[PBEsol on HSE06 geometries] diamond cubic Si in Fd-3m, (Ge_Si + Si_i) complex, charge +1, spin 1/2, about Cs symmetry, nucleus: Si with 5 Si at 2.35 to 2.47 Å, 2.41 Å from the atom with the most spin, mean of 2 alike (remark: this charge is never the stable one): ∫(ρ↑ − ρ↓) dV over the atom's Voronoi cell = 0.037 electrons
[r2SCAN on HSE06 geometries] 4H-SiC in P63mc, P on Si's site next to a vacancy of Si, 4H polytype, charge 0, spin 3/2, on the hexagonal site of Si and the quasi-cubic site of Si, about Cs symmetry, nucleus: Si with 4 C at 1.83 to 1.92 Å, 4.92 Å from the atom with the most spin, mean of 2 alike: ∫(ρ↑ − ρ↓) dV over the atom's Voronoi cell = 0.005 electrons